Co(CO)/Co(0001) by optB88-vdW//rev-vdW-DF2 (remark: the same calculation in rev-vdW-DF2 missed its lab check) -> energy of formation from Co(s), CH4(g), H2O(g) and H2(g) 1.99 eV
interstitial F in amorphous In-Ga-Zn oxide (In:Ga:Zn = 1:3:2), at a site where it rests at charge -1 as a fluoride ion, with F bonded to Ga at 1.91 Å, Zn at 2.16 Å, Fermi level at the conduction band minimum, against ½F2 by HSE06 (relaxed in HSE06) (remark: a learned potential made the glass; not checked against measurements; one site in one model) -> E^f (q = -1) -3.60 eV
one excess H2O in molecular or dissociated (2 OH) form in a-InGaZnO4 with its density lowered to 5.24 g/cm³, at a site beside a void where it rests at charge 0 as two hydroxyls, with O bonded to Zn at 1.99 Å, Zn at 2.04 Å, In at 2.25 Å, and O bonded to Zn at 2.02 Å, In at 2.18 Å, Fermi level at the conduction band minimum, against water vapour by DD-PBE0 (remark: a learned potential made the glass; not checked against measurements, and a related check on crystals missed; without dispersion; one site in one model) -> E^f (q = 0) -0.94 eV
self-trapped holes (a peroxide at charge +2) in amorphous Ga-Zn oxide (Ga:Zn = 1:5), mean over sites at the top of the valence band, Fermi level at the conduction band minimum, against the perfect film by HSE06 (relaxed in HSE06) (remark: a learned potential made the glass; not checked against measurements, and a related check on crystals missed) -> E^f (q = +2) 3.85 eV, E^f (q = +1) 2.25 eV
AlH[MeC(NMe)2] on the Ru(0001) surface, Me-amd: N,N'-dimethylacetamidinate by rev-vdW-DF2 (remark: this method missed its lab check) -> energy of formation from Al(s), CH4(g), NH3(g) and H2(g) 1.01 eV
interstitial H near the interface of SiO2 on Si(001), 7.1 Å into the Si from interface 1, bonded to 2 Si at charge +1, bonded to 1 Si at charge -1, Fermi level at the VBM of Si, against H2 molecules by r2SCAN (remark: one site in one model; not checked against measurements) -> defect formation energy E_f for q = +1 1.05 eV, defect formation energy E_f for q = 0 1.67 eV
C interstitial near the SiO2/4H-SiC(1-100) interface, 5.7 Å into the amorphous SiO2 from interface 1, bonded to 1 O + 1 Si at charge +2, bonded to 1 O + 2 Si at charge -2, Fermi level at the VBM of 4H-SiC, against graphite by HSE06 (remark: one site in one model; includes a wider rearrangement of the stack; the defect moves or rebonds away from this site; not checked against measurements) -> defect formation energy E_f for q = -2 12.01 eV
CH2CH adsorbate on IrSi(011) with Si termination, indexed with axes b < a < c by r²SCAN+rVV10//rev-vdW-DF2 (remark: the same calculation in rev-vdW-DF2 missed its lab check) -> formation energy referenced to gas-phase CH4 and H2 1.70 eV
interstitial H near the a-ZrO2/a-Al2O3 interface, on the a-ZrO2 side, 2.8 Å from interface 1, bonds: 1 O at charge +1, 2 Zr at charge -1, Fermi level at the valence band maximum of a-ZrO2, chemical potential from H2 molecules by HISS (remark: one site in one model; its depth differs with its charge; not checked against measurements) -> defect formation energy E_f for q = +1 -4.13 eV
self-trapped holes (a peroxide at charge +2) in amorphous In-Ga-Zn oxide (In:Ga:Zn = 2:1:1), on atoms within a few Å of an O site at the top of the valence band, originally bonded to Ga at 1.94 Å, Zn at 1.95 Å, In at 2.06 Å, Fermi level at the conduction band minimum, against the perfect film by DD-PBE0 (remark: a learned potential made the glass; not checked against measurements, and a related check on crystals missed; a single hole may be bound too weakly; one site in one model) -> E^f (q = +1) 2.18 eV
CH3CH2CH2CH adsorbed on the (111) facet of CoSi2 with Si as the terminating layer by RPBE//rev-vdW-DF2 (remark: the same calculation in rev-vdW-DF2 missed its lab check) -> formation energy referenced to gas-phase CH4 and H2 3.66 eV
N on O's site in amorphous In-Zn oxide (In:Zn = 1:3), at an O site originally bonded to Zn at 1.96 Å, Zn at 1.96 Å, Zn at 2.00 Å, Zn at 2.05 Å, Fermi level at the conduction band minimum, against ½N2 and ½O2 by HSE06 (remark: a learned potential made the glass; not checked against measurements, and a related check on crystals missed; one site in one model) -> E^f (q = +1) 5.84 eV, E^f (q = -1) 3.93 eV
TiCl adsorbed on the (110) facet of Al3Ti with Al as the terminating layer by r²SCAN+rVV10//rev-vdW-DF2 (remark: the same calculation in rev-vdW-DF2 missed its lab check) -> formation energy referenced to solid Ti and gas-phase HCl and H2 -1.92 eV
Mo(NH)Br4 adsorbed on Mo/N-terminated β-Mo2N(001) by r²SCAN+rVV10//rev-vdW-DF2 (remark: the same calculation in rev-vdW-DF2 missed its lab check) -> energy of formation from Mo(s), HBr(g), NH3(g) and H2(g) -7.72 eV
F-doped amorphous In-Ga-O (one F_O, In:Ga = 1:1), mean for 5 sites with 1 indium and 1 gallium next to the defect anion, Fermi level at the bottom of the conduction band, ½F2 and ½O2 as references by HSE06 (remark: a learned potential made the glass; not checked against measurements; some sites trap no further electrons) -> E^f (q = +1) -0.90 eV
H interstitial near the amorphous HfO2/monolayer WSe2 interface, 0.3 Å into the monolayer WSe2 from interface 1, bonded to 1 O at charge +1, bonded to 1 Hf at charge -1, Fermi level at the VBM of monolayer WSe2, against H2 molecules by HSE06+D3(BJ) (remark: one site in one model; not checked against measurements) -> defect formation energy E_f for q = 0 1.74 eV
SiN(CH3)2 adsorbed on Si-terminated ZrSi2(021) (axes c < a < b) by RPBE//rev-vdW-DF2 (remark: the same calculation in rev-vdW-DF2 missed its lab check) -> ΔE_f [CH4(g)/NH3(g)/SiH4(g)/H2(g) reference] 1.42 eV
atomic H adsorbed on Rh(111) precovered with 4.0 N per nm², 1.01 nm² cell by RPBE//rev-vdW-DF2 (remark: the same calculation in rev-vdW-DF2 missed its lab check on clean surfaces) -> reaction energy of formation from gaseous H2 -0.24 eV, adsorption energy penalty vs. the clean surface (positive = weaker binding) 0.13 eV
amorphous indium gallium oxide (In:Ga = 2:1 in atomic ratio) with interstitial oxygen, peroxide configuration when the defect charge is 0, one O coordinated to In at 2.10 and 2.12 Å, the other to In at 2.27 and 2.33 Å, Fermi energy at the conduction band edge, relative to ½O2 by HISS (remark: a learned potential made the glass; not checked against measurements, and a related check on crystals missed; one site in one model) -> E^f (q = 0) 1.17 eV, E^f (q = -2) -1.24 eV
Ti(HN(CH3)2)(NH2) adsorbed on N/Ti-terminated TiN(100) by RPBE//rev-vdW-DF2 (remark: the same calculation in rev-vdW-DF2 missed its lab check) -> energy of formation from Ti(s), CH4(g), NH3(g) and H2(g) 2.50 eV
Ru(acac)(CO) adsorbed on Ru/Si-terminated CsCl-type RuSi(110), acac: acetylacetonate by r²SCAN+rVV10//rev-vdW-DF2 (remark: the same calculation in rev-vdW-DF2 missed its lab check) -> energy of formation from Ru(s), CH4(g), H2O(g) and H2(g) 6.82 eV
a-In-Ga-Zn-O (In:Ga:Zn = 2:3:1) containing an F_i defect, fluoride site at q = -1, bond lengths F–Ga 2.06 and 2.27 Å, F–In 2.16 Å, E_F at the CBM, referenced to ½F2 by r2SCAN (remark: a learned potential made the glass; not checked against measurements; one site in one model) -> E^f (q = -1) -3.47 eV
Si-terminated Mo3Si(110) slab with adsorbed cyclo[CH2CH2CH2CHCHCH] by rev-vdW-DF2 (remark: this method missed its lab check) -> formation energy referenced to gas-phase CH4 and H2 4.59 eV
interface-adjacent O vacancy in the Al2O3/In0.5Ga0.5As(001) heterostructure with a cation-terminated In0.5Ga0.5As surface, 5.8 Å into the amorphous Al2O3 from interface 2, the lower cation-terminated (001) face of In0.5Ga0.5As against Al2O3, at a site bonded to 3 Al, Fermi level at the VBM of In0.5Ga0.5As, against O2 molecules by HISS (remark: one site in one model; a nearby site is lower; a lower state of another sort isn't counted; not converged with the cell's size; a lower structure may be missing; not checked against measurements) -> defect formation energy E_f for q = +2 5.15 eV
N-doped amorphous In-Zn-O (one N_O, In:Zn = 2:1), replacing O that was bonded to In at 2.13, 2.17, 2.18 and 2.24 Å, Fermi energy at the conduction band edge, with respect to ½N2 and ½O2 by HISS (remark: a learned potential made the glass; not checked against measurements, and a related check on crystals missed; a single hole may be bound too weakly; one site in one model) -> E^f (q = 0) 4.92 eV
atomic H adsorbed on Al/Sc-terminated Al3Sc(111) precovered with 10.3 H per nm², cell cross-section 1.16 nm^2 by optB88-vdW//rev-vdW-DF2 (remark: the same calculation in rev-vdW-DF2 missed its lab check on clean surfaces) -> reaction energy of formation from gaseous H2 -0.16 eV, adsorption energy penalty vs. the clean surface (positive = weaker binding) 0.28 eV
Ta(CH3O)3(NH) on N-terminated ε-TaN(10-11) by optB88-vdW//rev-vdW-DF2 (remark: the same calculation in rev-vdW-DF2 missed its lab check) -> formation energy relative to Ta(s), CH4(g), H2O(g), NH3(g) and H2(g) -3.97 eV
CH2CH2OH adsorbed on Cu(111) by rev-vdW-DF2 (remark: this method missed its lab check) -> formation energy (gas-phase references: CH4, H2O, H2) 2.17 eV
Rh(CH3NC(CH3)NCH2) adsorbed on Al/Rh-terminated RhAl(110) by RPBE//rev-vdW-DF2 (remark: the same calculation in rev-vdW-DF2 missed its lab check) -> energy of formation from Rh(s), CH4(g), NH3(g) and H2(g) 6.40 eV
N-doped amorphous In-Zn-O (one N_O, In:Zn = 1:1), replacing O that was bonded to In at 2.08, 2.09, 2.26 and 2.33 Å, Fermi energy at the conduction band edge, with respect to ½N2 and ½O2 by HISS (remark: a learned potential made the glass; not checked against measurements, and a related check on crystals missed; one site in one model) -> E^f (q = +1) 6.46 eV
nitrogen incorporated in place of oxygen in an amorphous oxide of In, Ga and Zn in the atomic ratio 3:1:2, fourfold-coordinated O site, originally 1.85 Å from Ga, 2.02 and 2.05 Å from two Zn, 2.11 Å from In, Fermi level at the bottom of the conduction band, ½N2 and ½O2 as references by DD-PBE0 (remark: a learned potential made the glass; not checked against measurements, and a related check on crystals missed; one site in one model) -> E^f (q = -1) 3.84 eV
a-In-Ga-Zn-O (In:Ga:Zn = 1:1:2) containing an Cl_i defect, site mean, E_F set to the CBM, μ = ½E(Cl2) by HISS (remark: a learned potential made the glass; not checked against measurements) -> E^f (q = -1) -1.53 eV